{"compound": "rock-salt NaBr", "space_group": "Fm-3m, No. 225", "method": "r2SCAN+rVV10", "stiffness coefficient c11 [GPa]": 53.5, "stiffness coefficient c12 [GPa]": 9.7, "stiffness coefficient c44 [GPa]": 11.0, "measured": "C11 39.7 GPa (cubic, single crystal, 300 K), C12 9.7 GPa (rock-salt, single crystal, 293 K), C44 9.98 GPa (cubic, single crystal, 300 K)"}
{"compound": "C16H24Cl4CuN2", "space_group": "C2", "method": "r2SCAN+rVV10", "magnetic moment per atom [Bohr magnetons per atom]": 0.02}
{"compound": "SrAl2TiO6", "space_group": "C2/c", "method": "r²SCAN", "effective mass of electrons [mₑ]": 21.00}
{"compound": "Rb2AgEuCl6", "space_group": "Fm-3m", "method": "r2SCAN+rVV10", "distance between the nearest silver and chlorine atoms [angstrom]": 2.63, "distance between the nearest europium and chlorine atoms [angstrom]": 2.68, "distance between the nearest rubidium and chlorine atoms [angstrom]": 3.75}
{"compound": "Mn2VSi", "space_group": "Fm-3m", "method": "r2SCAN + spin-orbit coupling", "total spin magnetisation (μ₀M_spin) [T]": 0.26}
{"compound": "AgCu(SO4)2", "space_group": "R-3, No. 148", "method": "r²SCAN", "calculated band-gap energy [eV]": 0.49}
{"compound": "Cs2RbCd2F7", "space_group": "I4/mmm, No. 139", "method": "r²SCAN", "formation energy [eV/atom]": -2.75}
{"compound": "Rb2LiAlCl6", "space_group": "Fm-3m, No. 225", "method": "r2SCAN+rVV10", "effective mass of electrons [mₑ]": 0.57}
{"compound": "K2CrNpSe4", "space_group": "P2/m, No. 10", "method": "r2SCAN+rVV10", "ρλ product along the least favorable axis [×10⁻¹⁶ Ω m²]": 364, "spin polarisation of the current [%]": 100}
{"compound": "La2Pt2Ge", "space_group": "Immm, No. 71", "method": "r²SCAN", "remark": "metallic, and in good metals electrons carry most of the heat", "B/G ratio": 3.42, "longitudinal acoustic velocity [km/s]": 3.68, "shear sound velocity [km/s]": 1.69, "average elastic wave velocity vm [km/s]": 1.90, "TD [K]": 200, "minimum phonon thermal conductivity [W m-1 K-1]": 0.49}
{"compound": "KNa2IrO4", "space_group": "I-4, No. 82", "method": "r2SCAN shifted to the HSE06 gap", "n(0)": 2.10, "high-frequency relative permittivity": 4.43, "optical constant n at 589 nm": 2.14, "static electronic birefringence": 0.611, "Δn at 589 nm": 0.715, "direct absorption onset at α = 1 μm⁻¹ [eV]": 1.49}
{"compound": "Cu6AuSi2", "space_group": "C2/m, No. 12", "method": "r²SCAN", "unscreened intraband plasma energy [eV]": 5.94, "smallest principal Drude plasma energy ħω_p [eV]": 5.19, "lowest bulk plasmon energy [eV]": 15.54, "LSPR quality factor −ε′/ε″ (λ = 633 nm)": 0.18, "solar absorptance of an opaque sample [%]": 35, "visible light transmittance of a 10 nm film [%]": 26}